Calculated properties

1. bare (110) face of NiAl, surface Ni atom (bonded to 6 Al and 3 Ni, and to S of the adsorbate; 0.2 Å below the adsorbate-free surface's top heavy atom) beside reacted SOCl2 (split into OS (on Al and Ni) and 2 × Cl (on Al and Ni)), adsorbed at a surface density of 1.08 × 10¹⁴ per cm²: r²SCAN on r²SCAN+rVV10 geometries (remark: other products may be lower) Bader charge of Ni (ground state) -1.42 e, Bader charge of Ni (with the core hole, counting its charge) -0.75 e